Computed values

formula, space group, system, functional, remark, result
RaCd2As2, P-3m1, "(11-20) surface, 9.1 Å film", r²SCAN+rVV10, -, E_vac − E_CBM 3.25 eV
Mg6LaCu2, P4/mmm, "Mn substitutional on Cu (Mn(Cu)), 25% Mn doping", r²SCAN+rVV10, -, net spin magnetic moment per cell 3.64 μB; maximum spin magnetic moment on a single atom 4.020 μB
In7AlAs8, I-4m2, "Cd substitutional on In (Cd(In)) (site 2 of 2), 1 out of 14", PET-OMAD-S+D3(BJ) (machine-learned potential), -, ΔE_sub 0.71 eV
Pt10NiPd, Cm, -, PBEsol, -, crystallographic density D_x 19.85 g/cc; average nearest-neighbor distance 2.689 Å; a-axis length 5.434 Å; b 9.228 Å; unit cell dimension c 7.189 Å; β (conventional cell) 100.8 deg
Y2Pd2Ga, P4/mbm, -, PET-OMAD-S (machine-learned potential), -, E_form -0.85 eV per atom
CaNiGa6, P4/mmm, "In substitutional on Ga (In(Ga)) (9-fold site), 1 out of 24", PBEsol, -, ΔE_sub 0.43 eV
ScPtIn2, Cmcm, -, OFR2, -, mean density of states in a window of roughly ±0.2 eV centred on E_F 0.435 states/eV per atom
Mg4La5Ag, P4/mmm, "neutral Mg-on-Ag antisite, 40-atom cell, from the pure elements", vdW-DF2, doubtful: it includes the strain energy of another functional's geometry, defect formation energy 0.67 eV
Cu3InSe4, I-42m, "(100)-oriented surface, 11.2-Å-thick slab", r2SCAN, -, surface energy per unit area 0.75 J m⁻²
HfTiC2, -, "(100) surface slab, around 10 Å thick, {110} surface in the parent cubic setting, substitutional Mo on the outermost Ti sites", r2SCAN, -, mean density of states in a window of roughly ±0.2 eV centred on E_F 0.396 states/eV per atom
Mo3Pb, Pm-3n, -, r2SCAN, -, mean density of states in a window of roughly ±0.4 eV centred on E_F 0.611 states/eV per atom
Pd8Cu2In, C2/m, -, SOGGA, doubtful: it includes the strain energy of another functional's geometry, E_form -0.20 eV per atom